Calculated properties

Task: estimate the vdW-DF2 result for GeSi2C3 in Cm, No. 8.
Answer: calculated Eg^dir 2.240 eV